DFT results

HSE06 predicts that Pb7O4(BO3)Br3 [C2/c] has a calculated least direct gap of 2.85 eV.

PBE0 gives Na2WO4 [Fd-3m] a calculated least direct gap of 7.45 eV and a density of 5.11 g/cm³.

HSE06 predicts that the cesium bismuth sulfide CsBi3S5 [Pnma] has a calculated least direct gap of 2.05 eV.

HSE06 predicts that ErBO3 [R-3c] (remark: 4f levels left out) has a calculated least direct gap of 7.47 eV.

r2SCAN predicts that GeP2 [Pbam] has a calculated least direct gap of 1.31 eV.

r2SCAN predicts that ZnBa2TeO6 [C2/m] has a calculated least direct gap of 2.78 eV.

vdW-DF3-opt2 gives RuAsP [Pmn21] a calculated least direct gap of 0.82 eV.

r2SCAN predicts that Zn5SbTe3Br [P1] has a calculated least direct gap of 1.58 eV.

r2SCAN gives SnSbSeF3 [P1] a calculated least direct gap of 2.41 eV.

HSE06 gives the cesium yttrium molybdenum oxide CsYMo2O8 [P-3m1] a calculated least direct gap of 5.58 eV.

HSE06 predicts that KAuI4O12 [P1] has a calculated least direct gap of 3.64 eV.

HSE06 gives the lanthanum silver titanium oxide LaAgTi2O6 [Fm-3m] a calculated least direct gap of 3.03 eV.

HSE06 gives MoOF4 [P21] a calculated least direct gap of 5.63 eV.

HSE06 predicts that CuHgAlCl6 [C2] has a calculated least direct gap of 3.87 eV.

HSE06 predicts that antifluorite Li2Se has a calculated least direct gap of 4.41 eV, a density of 2.89 g/cm³ and an energy above competing phases of -326 meV/atom. Measurements on it find a density of 2.91 g/cm³.

HSE06 predicts that the lead gallium oxide PbGa2O4 [Ama2] has a calculated least direct gap of 4.80 eV.

HSE06 predicts that TaBaO2N [Pmc21] has a calculated least direct gap of 2.35 eV.

HSE06 predicts that ilmenite-type ZnTiO3 [R-3] has a calculated least direct gap of 4.78 eV. Measurements on ZnTiO3 (R-3) find a band gap of 3.06 eV.

HSE06 gives monoclinic ScNa3F6 a calculated least direct gap of 9.42 eV.

HSE06 gives YPS [Pnma] a calculated least direct gap of 0.92 eV.

HSE06 predicts that CuAc2CsTeSe3 [Cmcm] has a calculated least direct gap of 2.29 eV.

HSE06+D3 gives ScHTeS [Cmc21] a calculated least direct gap of 1.48 eV, a density of 3.63 g/cm³ and an energy above competing phases of 171 meV/atom.

HSE06+D3 predicts that AlHS [P3m1] has a calculated least direct gap of 4.95 eV, a density of 1.85 g/cm³ and an energy above competing phases of 101 meV/atom.

HSE06 predicts that the barium gold oxide BaAu2O4 [I41/a] has a calculated least direct gap of 3.12 eV.